Crystal	System	Method	Remark	Initial-state Ga 1s binding-energy shift (relative to its element's mean in the defect-free film) [eV]	Initial-state Ga 1s binding-energy shift (relative to the same atom without the defect) [eV]
amorphous ternary oxide containing indium and gallium in a mole ratio of 1 to 5	Ga atom (bonded to 4 O; 2.74 Å from the defect) at an O vacancy (charge +2; the missing O was bonded to 2 Ga; nearest metals Ga at 2.7 Å, Ga at 2.7 Å, Ga at 2.9 Å, Ga at 2.9 Å and Ga at 3.4 Å)	r2SCAN	not checked against measurements; a learned potential made the glass; includes a lasting rearrangement of the glass; without the cell's charged background, about 0.2 eV higher per unit of positive charge; with the core hole its sign may differ	-0.19	-0.22
amorphous indium gallium zinc oxide with an atomic ratio of In:Ga:Zn = 1:4:1	Ga atom (bonded to 4 O; 3.02 Å from the defect) at interstitial H (charge +1; as a hydroxyl; nearest metals Ga at 2.3 Å, Ga at 2.4 Å, Ga at 2.7 Å, Ga at 3.0 Å and Ga at 3.0 Å)	r2SCAN	not checked against measurements; a learned potential made the glass; without the cell's charged background, about 0.2 eV higher per unit of positive charge; with the core hole its sign may differ	0.20	0.12
amorphous ternary oxide containing gallium and zinc in a mole ratio of 1 to 1	Ga atom (bonded to 4 O; 3.42 Å from the defect) at interstitial H (charge +1; as a hydroxyl; nearest metals Ga at 2.4 Å, Zn at 2.4 Å, Ga at 2.7 Å, Ga at 2.7 Å and Zn at 2.9 Å)	r2SCAN	not checked against measurements; a learned potential made the glass; includes a lasting rearrangement of the glass; without the cell's charged background, about 0.2 eV higher per unit of positive charge; with the core hole its sign may differ	0.00	0.04
amorphous ternary oxide containing gallium and zinc in a mole ratio of 2 to 1	Ga atom (bonded to 5 O; to 4 O without the defect; 1.87 Å from the defect) at an O vacancy (charge +2; the missing O was bonded to 3 Ga; nearest metals Ga at 1.9 Å, Ga at 1.9 Å, Ga at 2.1 Å, Ga at 3.2 Å and Zn at 3.5 Å)	r2SCAN	not checked against measurements; a learned potential made the glass; includes a lasting rearrangement of the glass; without the cell's charged background, about 0.2 eV higher per unit of positive charge; with the core hole its sign may differ	0.20	-0.22
amorphous Ga-Zn oxide (Ga:Zn = 5:1)	Ga atom (bonded to 5 O; 2.85 Å from the defect) at interstitial H (charge +1; as a hydroxyl; nearest metals Ga at 2.4 Å, Ga at 2.5 Å, Ga at 2.9 Å, Ga at 3.1 Å and Zn at 3.3 Å)	r2SCAN	not checked against measurements; a learned potential made the glass; without the cell's charged background, about 0.2 eV higher per unit of positive charge; with the core hole its sign may differ	0.28	0.15
amorphous ternary oxide containing indium and gallium in a mole ratio of 1 to 2	Ga atom (neighbours O at 1.83, 1.91 and 2.02 Å; H at 1.55 Å; nearest metal Ga at 2.92 Å; 1.55 Å from the defect) at an O vacancy holding two H (charge 0; as two H on metals; the missing O was bonded to 3 Ga; nearest metals Ga at 1.9 Å, Ga at 2.3 Å, Ga at 2.7 Å, Ga at 3.0 Å and Ga at 3.3 Å)	r2SCAN	not checked against measurements; a learned potential made the glass; includes a lasting rearrangement of the glass; with the core hole its sign may differ	-0.06	-0.26
amorphous InGaZnO4 of low density (4.75 g/cm³)	Ga atom (neighbours O at 1.86, 1.89 and 1.90 Å; H at 1.57 Å; nearest metal In at 3.00 Å; 1.57 Å from the defect) at an O vacancy holding one H (charge -1; as H on metal; the missing O was bonded to 2 In, 1 Ga and 1 Zn; nearest metals In at 1.7 Å, Ga at 2.0 Å, In at 2.4 Å, Zn at 2.7 Å and Zn at 3.4 Å)	r2SCAN	not checked against measurements; a learned potential made the glass; it may ionize in a larger cell; metals trap two of the electrons, and in HSE06 such forms are almost never as stable as charge +1; without the cell's charged background, about 0.2 eV higher per unit of positive charge; with the core hole its sign may differ	0.34	0.00